Computed values

VTl2F4 in I4/mmm, #139 (+2.4% biaxial strain parallel to (001), zero out-of-plane strain) was studied in DFT (r2SCAN) (remark: without LO-TO splitting), where its highest-frequency Γ mode without LO–TO splitting equals 390 1/cm. Within DFT (PBEsol), CdMn2SnO6 in R3 is found to have a magnetic moment of 0.80 μB per atom. Within HSE06+D3, NS in P21/c, #14 (remark: doubtful: a label or description may not fit the structure that was computed) is found to have a theoretical minimum direct band gap of 3.976 eV. MgZrCu in P4/nmm, #129 was studied in PET-OMat-S (machine-learned potential) (remark: without LO-TO splitting), where its highest-frequency Γ mode without LO–TO splitting equals 245 1/cm.